Calculated properties

Q: What does r²SCAN-D4//ωB97X-D3(BJ) give for the gas-phase dissociation MgCl(NMe2) → Mg(NMe2) + Cl (remark: not checked against measurements)?
A: The D_0 is 4.74 eV.

Q: What does r²SCAN-D4//ωB97X-D3(BJ) give for the reaction SeO2F(g) → SeOF(g) + O(g) (remark: not checked against measurements)?
A: The D_0 is 2.72 eV.

Q: What does ωB97M-V//ωB97X-D3(BJ) give for the reaction AsOBr3(g) → AsBr3(g) + O(g) (remark: not checked against measurements)?
A: The D_0 is 2.91 eV.

Q: What does CCSD(T)//ωB97X-D3(BJ) give for the reaction PCl2(SH)(g) → PCl(SH)(g) + Cl(g) (remark: not checked against measurements)?
A: The D_0 is 3.20 eV.